Formula  Symmetry  Theory  Remark  Energy of formation [eV/atom]
barium gold copper phosphide Ba₂AuCuP₂  P-6m2  vdW-DF-cx  -  -0.87
Mg₅ZnTe₂SSe₃  P1  AM05  -  -0.99
Ba3GaO  Pm-3m  PBEsol  -  -1.20
YHTe₂  P2₁/m  LDA  doubtful: it includes the strain energy of another functional's geometry  -0.78
CsLiMgO2  C2/m  LDA  -  -2.29
magnesium bismuth arsenide Mg₂Bi₃As  C2  PET-OMat-S+D3(BJ) (machine-learned potential)  doubtful: it relaxed to a cell whose proportions differ from the given one's by over 8%  -0.06
Ga₂NP  Pmc2₁  LDA  doubtful: it includes the strain energy of another functional's geometry  -0.38
MgYAu2Hg2  P-3m1  PET-OMAD-S (machine-learned potential)  -  -0.51
V₂SiMoC₄  P3m1  mBEEF  -  0.18
Li2MgGeSe3S  P1  r²SCAN+SOC  -  -1.09
Al₃As₂Sb  I-4m2  PET-OMat-S (machine-learned potential)  -  -0.34
calcium titanium iridium germanide CaTiIr₂Ge  I-4m2  r2SCAN  -  -0.75
In₂GaTe₂Se  P-3m1  HSE06  -  -0.33
V-Cu-Ga compound V₂CuGa  Pmmm  optPBE-vdW  -  -0.07
Sc-Ti-Ir compound Sc₂Ti₃Ir  R-3m  SCAN+rVV10  -  -0.42
titanium tantalum indium carbide Ti₃TaIn₂C₂  P3m1  r²SCAN+D3(BJ)-ATM+SOC  -  -0.78
zirconium titanium niobium germanide ZrTi₂NbGe₂  P4mm  HSE06  doubtful: it includes the strain energy of another functional's geometry  -0.70
hafnium zirconium tantalum silicide Hf₂ZrTaSi₂  Fmm2  optB86b-vdW  -  -0.70
Zr₃CN₂  Immm  HSE06  doubtful: it includes the strain energy of another functional's geometry  -1.63
LaYCoNiSe6  R3  rSCAN  -  -1.11
Ta-V-Mn compound TaVMn  Imma  PET-OMat-S (machine-learned potential)  -  -0.27
HfSi₃CGe₃  Pmm2  MACE-MPA-0 (machine-learned potential)  -  0.10
AgAlSnTeS₃  P1  PBEsol  -  -0.49
magnesium zinc selenide Mg₄ZnSe₅  I4/m  HSE06  -  -1.23
sodium calcium hafnium telluride Na₂CaHfTe₄  P2/m  optB88-vdW  -  -1.18
Cr2WRh9  P-3m1  HSE06  doubtful  -0.23
CdAsP  P3m1  r2SCAN  -  0.15
RuCuIn  P4/nmm  PET-MAD-S 1.6 (machine-learned potential)  -  0.07
Sr-Y-Pt compound SrYPt₂  Amm2  PBEsol  -  -0.91
Ta-V-Nb-Ru compound TaVNbRu  Imma  PET-OMAD-S (machine-learned potential)  -  -0.18
LaGeNO₂  Imma  BEEF-vdW  -  -1.80
titanium tantalum carbide TiTaC  P2₁/m  r²SCAN+SOC  -  -0.74